Computed values

[vdW-DF3-opt2] LiIrTe2 (P63/mmc): formation energy = -0.3 eV per atom
[r2SCAN meta-GGA] Ga4NAs2P (I-42m): calculated smallest direct gap = 0.589 eV
[DFT (PBEsol)] SrMgZrPt2 (I-4m2): lowest optical phonon at the zone centre (negative if imaginary) = 92.64 cm⁻¹, resistivity from phonons at 300 K (in the basal plane) = 44.82 μΩ cm, resistivity from phonons at 300 K (along c) = 52.44 μΩ cm, electron-phonon coupling constant λ = 0.391, electrons' mean free path at 300 K = 4.289 nm
[r2SCAN meta-GGA] scandium sesquiselenide (C2/m): lowest optical phonon at the zone centre (negative if imaginary) = 63.75 cm⁻¹